Simulation summary

Q: What does HSE06 hybrid DFT give for H_Te defect in a free-standing 2H-MoTe2 monolayer (remark: such values missed their lab check)?
A: The charge-state transition level (+1/0) referenced to the VBM is 0.34 eV, the charge-state transition level (+1/0) under the CBM is 1.23 eV, the (+1/0) charge transition level relative to the vacuum level is -4.88 eV, the charge-state transition level (0/−1) referenced to the VBM is 1.02 eV, the charge-state transition level (0/−1) under the CBM is 0.54 eV and the (0/-1) charge transition level relative to the vacuum level is -4.19 eV.

Task: estimate the r2SCAN meta-GGA result for an In atom (bonded to 4 O and 1 H; to 5 O without the defect; 2.16 Å from the defect) at an O vacancy holding one H (charge +1; as H on metal; the missing O was bonded to 2 In and 1 Ga; nearest metals Ga at 1.8 Å, In at 2.2 Å, In at 2.4 Å, Ga at 3.4 Å and Zn at 3.5 Å) in amorphous In-Ga-Zn oxide (In:Ga:Zn = 3:1:2) (remark: such values missed their lab check, which had only other elements; a learned potential made the glass; the sign means little, as η is near 1).
Answer: ¹¹⁵In NMR quadrupolar coupling parameter C_Q 133 MHz and asymmetry parameter η of the electric field gradient tensor 0.92